Calculated properties

HSE06 hybrid DFT predicts that SmRh (Pm-3m) has a computed bandgap energy of 0.00 eV.

DFT (PBEsol) predicts that YbNiC2 (Amm2) has an a-axis length of 3.495 Å, a cell parameter along the b axis of 4.484 Å, a unit-cell parameter c of 5.919 Å, a mass per unit volume of 9.157 g/cm^3 and a mean nearest-neighbour distance of 1.807 Å.

rev-vdW-DF2 predicts that a (110)-oriented surface of Ca4ZrPd5 (P4/mmm) (9.7 Å thick) has a vacuum work function of 3.15 eV.

r2SCAN+rVV10 predicts that Sc_{Zn}^× in ScRhNiZn (F-43m) (32-atom host supercell, chemical potentials taken from the elemental phases) has a defect formation enthalpy ΔHf of -0.18 eV.

rVV10 gives a sheet of VSe2 (P63/mmc) (1 layer) a magnetic moment per atom of 0.24 Bohr magnetons per atom.

vdW-DF-cx gives the (110) surface of Hf2Pt2AlSb (I-42d) (6.6 Å film) a vacuum work function of 3.87 eV.

DFT (PBEsol) predicts that Pb4SSe2Te (C2/m) has a Voigt–Reuss–Hill shear modulus of 28.63 GPa, a polycrystalline Young's modulus (Hill) of 72.56 GPa, a Poisson's ratio νH in the Hill approximation of 0.267, a polycrystalline longitudinal sound velocity of 3.306 km s⁻¹ and a polycrystalline shear wave velocity of 1.863 km s⁻¹.

HSE06 hybrid DFT predicts that a (110)-oriented surface of InSnI3 (C2/m) (8.6 Å thick) has a computed smallest valence-to-conduction band gap at the same k-point of 2.743 eV.